DFT results

Crystal, Space group, Theory, Calculated smallest valence-to-conduction band gap at the same k-point [eV]
Cd₄HgS₃Se₂, Imm2, MGGAC, 1.527